First-principles data

compound; case; theory; remark; C_Q (e²qQ/h) of ⁶⁷Zn [MHz]
a-InGaZnO4 (cooling rate 3 K/ps); "Zn atom (bonded to 4 O; 3.64 Å from the defect) at an O vacancy holding one H (charge -1; as H on metal; the missing O was bonded to 2 In and 1 Zn; nearest metals In at 1.8 Å, In at 1.8 Å, Zn at 2.0 Å, Ga at 3.0 Å and Ga at 3.4 Å)"; HSE06 on r2SCAN geometries; "such values missed their lab check; a learned potential made the glass; metals trap two of the electrons, and in HSE06 such forms are almost never as stable as charge +1"; 31.1